Simulation summary

1. orthorhombic ordered Hf₀.₂₅Ti₀.₇₅N in Pmm2, no. 25: r²SCAN near-Fermi-level density of states (DOS, window half-width ≈ 0.2 eV) 0.334 states/eV per atom
2. orthorhombic ordered Zr₀.₅Ti₀.₅Si in Pmn2₁, no. 31: HISS near-Fermi-level density of states (DOS, window half-width ≈ 0.2 eV) 0.187 states/eV per atom
3. tetragonal Ga₃NSb₂ in I4̄m2, no. 119, lattice parameters set to In₃NSb₂ values: r²SCAN near-Fermi-level density of states (DOS, window half-width ≈ 0.2 eV) 0.255 states/eV per atom
4. orthorhombic TiAu₄Al in Cmmm, no. 65: r²SCAN near-Fermi-level density of states (DOS, window half-width ≈ 0.2 eV) 0.252 states/eV per atom
5. tetragonal YRuIrSi₂ in I4̄m2, no. 119: r²SCAN near-Fermi-level density of states (DOS, window half-width ≈ 0.2 eV) 0.303 states/eV per atom, polarization-averaged intraband plasma energy 4.985 eV, ωp (basal plane) 4.282 eV, ωp ∥ c 6.156 eV, ρ0λ averaged over transport directions 14.36 10⁻¹⁶ Ω m², in-plane ρ0 × λ (⊥ c) 19.22 10⁻¹⁶ Ω m²
6. Ti2PdAl3 in R-3m, on the lattice of Zr2PdAl3: MS1 near-Fermi-level density of states (DOS, window half-width ≈ 0.2 eV) 0.504 states/eV per atom, spin polarisation in the vicinity of the Fermi level -11.99 %, largest atomic spin magnetic moment 0.944 Bohr magnetons
7. cubic MgScPtRh in F4̄3m, no. 216: AM05 (remark: doubtful: the average over energy may be far from the value at the Fermi level itself, and can even change the other way) near-Fermi-level density of states (DOS, window half-width ≈ 0.2 eV) 0.489 states/eV per atom
8. CaRhCoP2 in I-4m2: GGA-PBEsol near-Fermi-level density of states (DOS, window half-width ≈ 0.2 eV) 0.625 states/eV per atom, spin polarisation in the vicinity of the Fermi level 13.17 %, GH 79.16 GPa, VRH-averaged elastic modulus E 197.3 GPa, second-order elastic constant C11 227.5 GPa, second-order elastic constant C12 64.04 GPa
9. tetragonal Li₂AuCu₃ in P4/mmm, no. 123: SCAN near-Fermi-level density of states (DOS, window half-width ≈ 0.2 eV) 0.285 states/eV per atom
10. hexagonal Mg₃Y₃Zn₂Al in P6̄2m, no. 189: MS0 near-Fermi-level density of states (DOS, window half-width ≈ 0.2 eV) 0.534 states/eV per atom
11. rhombohedral PtAlO₂ in R3̄m, no. 166: LDA (VWN) near-Fermi-level density of states (DOS, window half-width ≈ 0.2 eV) 0.145 states/eV per atom
12. trigonal Pt₃Au₂Cu in P3̄m1, no. 164, under uniaxial strain of -1% in the [11̄00] direction: MN15-L near-Fermi-level density of states (DOS, window half-width ≈ 0.2 eV) 0.451 states/eV per atom